DFT results

r²SCAN+rVV10 run on uncovered (110) surface of SnO2 in the rutile structure, reaction Sn* + 4 iPrOH(g) → Sn vacancy holding 4 H + Sn(OiPr)4(g) at a top Sn atom (originally bonded to 5 O), surface area of 1.29 nm² per cell (remark: this method missed its lab check on which materials etch; sensitive to the slab's thickness) finished: overall reaction energy per atom removed = -0.63 eV
r²SCAN run on rhodium in Fm-3m, No. 225, pair of substitutional copper (replacing rhodium) and interstitial carbon atoms, 4.27 Å pair in a 108-site cell, 1 host atom common to both first shells, C–Rh coordination number 6 finished: change in the relaxation volume on pairing = -0.1 Å³, largest displacement of a host atom = 0.12 Å, Bader charge of Cu = 0.23 e, shortest Cu-Rh distance = 2.62 Å, displacement of Cu off the lattice site = 0.03 Å, Bader charge of C = -0.55 e
harmonic transition-state theory on rev-vdW-DF2 run on the reaction Al(CH3CH(CH2)CH3)F* → Al(CH3CH(CH2)CH3)* + F* on Al-terminated NiAl(100) (remark: this method missed its lab check on barriers) finished: log10 of the forward rate constant in s⁻¹ (200 °C) = 8.6, log10 of the forward rate constant in s⁻¹ (300 °C) = 9.3, log10 of the forward rate constant in s⁻¹ (400 °C) = 9.8, log10 of the backward rate constant in s⁻¹ (300 °C, per site at unit coverages) = 5.8
LC-ωPBE-D3(BJ)/SMD//B3LYP-D4 with no outer waters run on aqueous conversion of [TaO(C2H4NO2)2(OH)2]⁻ (pentagonal bipyramidal, singlet, ligand bound by 2 amine N and 2 carboxyl O) to [TaO(C2H4NO2)(C2H5NO2)(OH)3]⁻ (octahedral, singlet, ligand bound by 1 amine N and 1 carboxyl O, protonated at amine N), balanced by liquid water; ligand, in any protonation state: glycinate (remark: not checked against measurements) finished: standard Gibbs energy change at 25 °C = 27.7 kJ/mol
LAK on r²SCAN geometries run on a-In-Zn-O (cation ratio In:Zn = 5:1), O atom (bonded to 4 In; 2.97 Å from the defect) at an O vacancy holding one H (charge +1; as H on metal; the missing O was bonded to 3 In and 1 Zn; nearest metals In at 1.8 Å, In at 2.0 Å, Zn at 2.2 Å, In at 2.4 Å and In at 3.4 Å) (remark: such values missed their lab check; a learned potential made the glass; includes a lasting rearrangement of the glass) finished: quadrupole coupling C_Q of ¹⁷O = -2.53 MHz
HSE06-D3(BJ)//r²SCAN+rVV10 with a ωB97M-V cluster correction run on Si0.5Ge0.5(100)-(2×1), with one Cl on each dimer atom, etch step (*GeCl)(*Si)2SiCl + Cl(g) → (*Si)2SiCl2 + *GeCl• (Cl• breaking the Si-Ge dimer bond, from the Si side), site Si initially bonded to Cl (2.05 Å), Si (2.35 Å), Si (2.36 Å) and Ge (2.47 Å), 1.22 nm² cell (remark: not checked against measurements; one random arrangement of the alloy; without the halogen atom's spin-orbit coupling) finished: adsorption energy before reaction (negative if bound) = -0.11 eV, reaction energy (from the separated reactants to the product) = -1.93 eV
r²SCAN molecular dynamics run on bare monoclinic ZrO2(-111) slab, one impact of a neutral 25 eV Ar atom, perpendicular impact, aimed 0.79 Å laterally from an O atom lying 1.2 Å beneath the top and 1.61 Å from a Zr atom 1.2 Å beneath the top, 0 K slab (remark: not checked against measurements; one trajectory, not a mean) finished: number of the slab's bonds left broken = 0.00
ωB97M-V/SMD//B3LYP-D4 run on Sc-O bond breaking by HCl(aq) in Sc2O3 modeled as a Sc(OH)F(H2O)-OSc(OH)2(H2O) cluster, 3 extra explicit H2O, [preassociated etchant] = 1 M, via initial coordination of the entering group to the metal (remark: this method missed its lab check; includes the metal's uptake of water; the metal may hold too few waters; forms with a further bridge, which can be much lower, were left out) finished: Gibbs energy of the first transition state relative to the separated reactants (Sc-Cl forms, 25 °C) = -111.8 kJ/mol, Gibbs energy of the intermediate relative to the separated reactants (with the bond whole and a new group other than water on the metal, 25 °C) = -147.7 kJ/mol, Gibbs energy of the second transition state relative to the separated reactants (Sc-O breaks, 25 °C) = -91.7 kJ/mol
r²SCAN on r²SCAN+rVV10 geometries run on clean β-Si3N4(10-10) slab, surface N atom (bonded to 3 Si; 2.0 Å below the adsorbate-free surface's top heavy atom; N-Si 1.72 to 1.75 Å) beside reacted InMe3 (split into CH3In (on N) and 2 × CH3 (on Si)), θ = 0.76 nm⁻² (remark: other products may be lower) finished: Bader charge of N (ground state) = -2.33 e, Bader charge of N (with the core hole, counting its charge) = -1.74 e
r²SCAN run on silica in P4_12_12, No. 92, tetragonal α-cristobalite, [110] tension, other five stress components relaxed (remark: not checked against measurements; very rough; only a few wavevectors were tested) finished: true stress at the first instability (by a soft phonon) = 4.09 GPa, engineering tensile strain at the first instability = 6.7 %
HSE06 on r²SCAN geometries run on amorphous In-Ga-Zn-O (In:Ga:Zn = 1:1:2), In atom (with a share of the trapped electrons; neighbours O at 2.14, 2.16, 2.18 and 2.32 Å; nearest metal Ga at 2.58 Å; 4.2 Å from the defect) at interstitial H (charge -1; as a hydroxyl; nearest metals Zn at 2.5 Å, Ga at 2.5 Å, Zn at 2.6 Å, Ga at 2.7 Å and Zn at 2.8 Å) (remark: such values missed their lab check, which had only other elements; a learned potential made the glass; metals trap two of the electrons, and in HSE06 such forms are almost never as stable as charge +1; includes a lasting rearrangement of the glass) finished: quadrupole coupling C_Q of ¹¹⁵In = 259 MHz, field-gradient asymmetry η = 0.72
r²SCAN+rVV10 run on unpassivated clean GaAs(110) surface, reaction PH3(g) → PH2* + H* (dissociative adsorption; PH2 goes to the In atom and H to the As atom) at two bonded surface atoms (bare In and bare As), A = 1.35 nm² per surface cell (remark: the adsorbed state is at another site) finished: zero-point correction to the activation barrier (from the adsorbed state) = -0.12 eV, zero-point correction to the adsorption energy before reaction = 0.07 eV
optB86b-vdW on r²SCAN geometries run on zirconium disilicide in Cmcm, No. 63, Al at an interstitial site (remark: not checked against measurements) finished: solution energy (against bulk Al) = 2.53 eV
RPBE//rev-vdW-DF2 run on Zn(C2H5)2(ads) → Zn(C2H5)(ads) + C2H5(ads) on F-covered Ru(0001), initial F coverage 11.8 atoms nm⁻², in-plane cell area 1.02 nm² (remark: only an estimate, as no saddle converged; a reactant or product has no intact minimum; the clean surface's value is doubtful; it binds differently on the clean surface) finished: energy of the transition state less that on the clean surface, both relative to the gas = -0.84 eV
PBEsol run on 6-atom Zn cluster on clean Ge(100), p(2×2) asymmetric-dimer reconstruction, without surface reaction (remark: the same calculation in r2SCAN+rVV10 missed its lab check; may include a change of the surface itself; an atom lies within the surface) finished: energy of the heaped or upright form less the flat-lying form = 0.72 eV
LAK on r²SCAN geometries run on a-Ga-Zn-O (cation ratio Ga:Zn = 1:1), O atom (bonded to 2 Ga and 2 Zn; 3.31 Å from the defect) at interstitial H (charge +1; as a hydroxyl; nearest metals Zn at 2.3 Å, Ga at 2.6 Å, Ga at 2.6 Å, Zn at 2.6 Å and Zn at 2.7 Å) (remark: such values missed their lab check; a learned potential made the glass) finished: quadrupole coupling C_Q of ¹⁷O = -1.90 MHz